Computed values

Task: estimate the DFT-PBE result for a Hf_Zr center in monoclinic zirconium trialuminide (#12) (on 1 of 8 sublattice sites).
Answer: electronic density of states near the Fermi level (within about 0.4 eV) 0.264 states/eV per atom

Q: What does DFT-PBEsol give for monoclinic Pt4GeSi3 (#11)?
A: The electronic density of states near the Fermi level (within about 0.4 eV) is 0.258 states/eV per atom.

Q: What does MS2 give for monoclinic Ge7C (#8)?
A: The electronic density of states near the Fermi level (within about 0.4 eV) is 0.084 states/eV per atom.

Task: estimate the DFT-PBE result for Au substituting for Zn (12-fold site) in SrZn13 (Fm-3c) (1 in 26).
Answer: electronic density of states near the Fermi level (within about 0.4 eV) 0.158 states/eV per atom

Q: What does DFT (LDA) give for a nanosheet of CrRu2O6?
A: The electronic density of states near the Fermi level (within about 0.4 eV) is 0.936 states/eV per atom, the electron spin polarization in an energy window around EF is 14.85 % and the largest single-site spin moment (m_max) is 1.602 Bohr magnetons.

Task: estimate the DFT-PBEsol result for a Mg_i (q = 0) center in cubic magnesium (#225) (cell size N_atoms = 27).
Answer: electronic density of states near the Fermi level (within about 0.4 eV) 0.418 states/eV per atom

Task: estimate the optB88-vdW result for monoclinic molybdenum diphosphide (#12).
Answer: electronic density of states near the Fermi level (within about 0.4 eV) 0.276 states/eV per atom

Task: estimate the optB88-vdW result for a P_Se center (site 2 of 3) in trigonal HfPtSe3Te (#156) (16.7% P doping, -1% biaxial strain in the (0001) plane).
Answer: electronic density of states near the Fermi level (within about 0.4 eV) 0.280 states/eV per atom

Task: estimate the DFT-r2SCAN result for monoclinic SnGe4C (#8).
Answer: electronic density of states near the Fermi level (within about 0.4 eV) 0.109 states/eV per atom

Task: estimate the DFT-PBE result for a Ga_Si center (8-fold site) in orthorhombic YbScSi2 (#38) (+0.75% biaxial strain in the (100) plane (indexed on the ordered cell), 12.5% Ga doping).
Answer: electronic density of states near the Fermi level (within about 0.4 eV) 0.599 states/eV per atom

Task: estimate the PW91 result for a V_Ga (q = 0) center (next to 8 Ga, 3 Nb and 1 Ta) in monoclinic TaNbGa6 (#12) (cell size N_atoms = 24).
Answer: electronic density of states near the Fermi level (within about 0.4 eV) 0.319 states/eV per atom

Q: What does DFT-r2SCAN give for vanadium dioxide(R)?
A: The electronic density of states near the Fermi level (within about 0.4 eV) is 0.470 states/eV per atom, the electron spin polarization in an energy window around EF is 99.61 % and the largest single-site spin moment (m_max) is 1.126 Bohr magnetons.